* PbMo6Se8 [R-3]: DFT-r2SCAN Pb 6s orbital occupancy per atom 1.9, centre of gravity of the occupied Pb 6s states with respect to the Fermi energy -8.14 eV, Pb 6p orbital occupancy per atom 1.5, Mo 4d orbital occupancy per atom 5.2, centre of gravity of the occupied Mo 4d states with respect to the Fermi energy -2.41 eV, Se 4p orbital occupancy per atom 4.4